Computed values

1. orthorhombic Ti3CoPt2GeSi2 [Amm2]: WC (remark: doubtful: the average over energy may be far from the value at the Fermi level itself, and can even change the other way) density of electronic states g(E) within roughly 0.4 eV on either side of the Fermi level 0.724 states/eV per atom
2. rhombohedral ScZnInO4 [R3m]: GGA-PBE Θ_D (elastic) 446.0 K
3. tetragonal LaNiSi [I41md], (110)-oriented surface, 5.9 Å thick film: GGA-PBE electron work function 3.30 eV
4. orthorhombic SnSi2Ge3 [Cmc21]: DFT-LDA mixing energy relative to SiGe and SnGe in the P63mc structure 5.875 meV atom⁻¹
5. hcp Zn [P63/mmc], (0001)-oriented surface, 16.2 Å thick film: GGA-PBE density of electronic states g(E) within roughly 0.2 eV on either side of the Fermi level 0.203 states/eV per atom
6. Bi2Te3-type In2Te3, Bi_Te defect (6-fold site), with 16.7% bismuth: PBE+D3(BJ) lattice constant a 4.267 Å, c lattice constant 28.65 Å, average bond length at the dopant site (6 nearest neighbors) 3.187 Å, per-atom volume change ΔV/V_0 0.463 %
7. 3R-MoSe2, ultrathin sheet, 2L: PBE+D3(BJ) (remark: doubtful) IP 5.05 eV
8. monoclinic ordered Hf0.5Zr0.5Au2 [C2/m], (100)-oriented surface, 4.4 Å thick film: GGA-PBE density of electronic states g(E) within roughly 0.2 eV on either side of the Fermi level 0.991 states/eV per atom
9. orthorhombic Cd2Hg2Cl3I5 [Pmm2], Al_Hg defect (next to 4 I), site fraction 1/4: PBE+D3(BJ) (remark: doubtful) total magnetization of the cell 0.160 μB, largest on-site spin moment 0.028 μB
10. hexagonal NbW2CN2 [P-6m2], (11-20)-oriented surface, 4.3 Å thick film: DFT-LDA electron work function 4.47 eV
11. TaNb2CN2 [Immm]: r2SCAN+rVV10 density of electronic states g(E) within roughly 0.4 eV on either side of the Fermi level 0.421 states/eV per atom
12. NaCl-type LuN, (001)-oriented surface, 11.9 Å thick film: HSE06+D3(BJ) conduction band minimum below the vacuum level 2.80 eV